Within r2SCAN with HSE06 band edges, Pd(i) in hafnium zirconate (HfZrO4) (P-1) (ordered alloy, at the chemical-potential limit that minimizes the defect formation energy, μ_Pd = 0 eV referenced to the element) (remark: a lower state may be missing; not checked against measurements) is found to have a charge-state +2 formation energy (E_F at the VB maximum) of -1.93 eV, a charge-state +1 formation energy (E_F at the VB maximum) of 1.06 eV, a charge-state 0 formation energy (E_F at the VB maximum) of 4.08 eV, a charge-state -1 formation energy (E_F at the VB maximum) of 9.03 eV, a charge-state -2 formation energy (E_F at the VB maximum) of 13.52 eV and a charge-state -3 formation energy (E_F at the VB maximum) of 18.89 eV. Mo(Al) in aluminium nitride (AlN) (defect charge -1, spin moment 4 μ_B, concentration 1·10²⁰ cm⁻³, neglecting scattering by free electrons and holes) was studied in PBEsol (partly with r2SCAN force constants) + T-matrix and Boltzmann transport (remark: the same calculation in r2SCAN missed its lab check on dopants that give free carriers; the defect's scattering is probably a little low; leaves out scattering by the defect's spin or reorientation; rough, as an atom is too loosely held to be harmonic; rough, as its distortion may be an artifact of one k-point), where its ⟨τ_ph-def⁻¹⟩ at 2 THz equals 12 ns⁻¹, its ⟨τ_ph-def⁻¹⟩ at 3 THz equals 190 ns⁻¹, its ⟨τ_ph-def⁻¹⟩ at 4 THz equals 91 ns⁻¹, its ⟨τ_ph-def⁻¹⟩ at 6 THz equals 120 ns⁻¹, its ⟨τ_ph-def⁻¹⟩ at 8 THz equals 130 ns⁻¹ and its ⟨τ_ph-def⁻¹⟩ at 12 THz equals 120 ns⁻¹.